tetragonal ZnRu4Ti5 [P4/mmm, no. 123], (101) slab, 9.0 Å film / hybrid DFT (HSE06) / calculated bandgap energy: 0.00 eV
monoclinic MoW2NbS8 [Pm, no. 6], 2D sheet, 2 layers / r2SCAN+D3(BJ) / calculated bandgap energy: 0.00 eV